First-principles data

When ordered In0.5Al0.5Sb (No. 160) is calculated with PBEsol, the mean atomic volume is 31.9 Å3/atom.
We ran optB88-vdW on Pb3S2Se (Immm) and found that its mean atomic volume is 28.5 Å3/atom.